Formula  Theory  Interface energy [J/m²]
RhSi/Si(001) interface, with Hf segregated at the interface  r2SCAN  0.97
Pt₃In/InAs(001) interface  r2SCAN  0.38
ZrSi₂/Si(001) interface, with S segregated at the interface  r2SCAN  0.76
VNi₂/BeTe(001) interface  r2SCAN  1.61
Ni₂Ga₃/BAs(001) interface  r2SCAN  1.12
TiSi/Si(110) interface, with O segregated at the interface  r2SCAN  0.55
V3Rh on GaAs(110)  r2SCAN  1.06
IrO₂/SiGe(001) interface  r2SCAN  -3.68
WSi2 on Si(110), with segregated Y  r2SCAN  1.16
Pt2Si on Si(111), with segregated Se  r2SCAN  0.43
HfPt3 on Ge(110)  r2SCAN  0.97
α-FeSi₂/Si(001) interface, with W segregated at the interface  r2SCAN  1.29
CoSi₂/Si(110) interface, with C segregated at the interface  r2SCAN  1.29
RhPb/6H-SiC(0001̄) interface  r2SCAN  0.45
MoIr3 on β-Ga2O3(100)  r2SCAN  1.84
TiZn₂/ZnO(0001) interface  r2SCAN  -0.83
Tl/AlP(110) interface  r2SCAN  1.01
V₃Rh/diamond(111) interface  r2SCAN  3.59
Ru on diamond(111)  r2SCAN  4.05
NbPtSi/AlGaAs₂(001) interface  r2SCAN  1.42
CaGe₂/6H-SiC(0001) interface  r2SCAN  1.44
Ho/AlAs(110) interface  r2SCAN  -2.96
ErAu2 on InGaP2(001)  r2SCAN  -0.07
Hf5Si3 on Si(001), with segregated S  r2SCAN  0.68
Zr/CdTe(110) interface  r2SCAN  -0.04
Ca₂In/AlGaN₂(101̄0) interface  r2SCAN  0.54
RuO₂/ZnS(110) interface  r2SCAN  0.12
Ni₃Ge/4H-SiC(0001̄) interface  r2SCAN  1.11
Cd/InP(110) interface  r2SCAN  0.52
MoB/CdSe(101̄0) interface  r2SCAN  1.74
TiB₂/β-Ga₂O₃(2̄01) interface  r2SCAN  -1.48
TiGe₂/CdS(0001) interface  r2SCAN  0.23